Task: estimate the BEEF-vdW result for Au3Cu2 (space group R-3m).
Answer: near-Fermi-level density of states (DOS, window half-width ≈ 0.4 eV) 0.308 states/eV per atom

Task: estimate the r²SCAN result for a nanosheet of NbTe2.
Answer: E_vac − EF 5.2 eV

Q: What does GFN1-xTB (tight binding) give for rhombohedral Ti2Se3 (space group R-3) (remark: doubtful: it relaxed to a cell whose proportions differ from the given one's by over 8%)?
A: The bulk modulus is 59 GPa.

Q: What does GGA-PBEsol give for monoclinic Fe2PdPtTe8 (space group C2/m)?
A: The density ρ is 8.614 g/cm^3, the mean nearest-neighbour (NN) spacing is 2.556 Å, the length of lattice vector a is 10.62 Å, the unit-cell edge length b is 7.684 Å, the c is 8.532 Å and the β (conventional cell) is 127.5 deg.

Task: estimate the PET-OMat-S (machine-learned potential) result for a Sb(S) center (4-fold site) in monoclinic TiVS3 (space group P21/m) (1 out of 18).
Answer: ΔE_sub 2.3 eV

Task: estimate the r2SCAN+SOC result for tetragonal HfSb2(1 0 1) (space group I4/mcm) (film thickness 9.0 Å) (remark: doubtful: it includes the strain energy of another functional's geometry).
Answer: E_surf 0.7 J/m^2

Q: What does r²SCAN give for a neutral V(Sb) center in tetragonal BaMg2Sb2 (space group I4/mmm) (supercell of 45 atoms)?
A: The mean radial shift ⟨Δr⟩ of the defect's first neighbours (negative if inward) is -0.036 Å and the maximum change in position of a host atom is 0.230 Å.

Q: What does SevenNet-0 (machine-learned potential) give for monoclinic TaAgPt3 (space group Cm)?
A: The isotropic aggregate VS is 1.552 km/s and the elastic Debye temperature θD is 206.5 K.